GW (G0W0 from r²SCAN) predicts that BiAs3Se6 (P21/m, no. 11) (ε_biax = +1.5% in the (001) plane) has a calculated band gap of 0.92 eV. HSE06 predicts that BaSe2S (P-421m, no. 113) has a calculated band gap of 1.98 eV.